DFT results

| Compound | Case | Method | Remark | ETS − EIS, with the reactants adsorbed separately as the initial state [eV] |
|---|---|---|---|---|
| reaction Ru(Me-amd)* + O* → Ru(CH3NC(CH2)NCH3)* + OH* on Ru(10-11) | Me-amd: N,N'-dimethylacetamidinate | optB88-vdW//rev-vdW-DF2 | the same calculation in rev-vdW-DF2 missed its lab check; the barrier may be too low, as DFT didn't follow the whole path | 0.98 |